{"compound": "NiSe₇Ta₂", "space_group": "C2/m", "system": "r2SCAN structure, axes b < a < c", "method": "LAK + Boltzmann transport with a constant mean free path", "remark": "the same calculation in r2SCAN missed its lab check; without dispersion, so weakly bound layers or chains may lie too far apart; its Fermi surface is small, so slight doping could change this greatly; so anisotropic that a polycrystal's value can lie far from the mean", "Hall carrier density at 295 K from the absolute value of the average Hall coefficient [×10²² cm⁻³]": 0.140, "μH(295 K) per nm of mean free path [cm² V⁻¹ s⁻¹]": 2.96}
{"compound": "B₄C₄Nb₇", "space_group": "Immm", "system": "r2SCAN structure, axes a < b < c", "method": "LAK + Boltzmann transport with a constant mean free path", "remark": "the same calculation in r2SCAN missed its lab check; so anisotropic that a polycrystal's value can lie far from the mean", "Hall carrier density at 295 K from the absolute value of the average Hall coefficient [×10²² cm⁻³]": 1.15, "μH(295 K) per nm of mean free path [cm² V⁻¹ s⁻¹]": 2.70}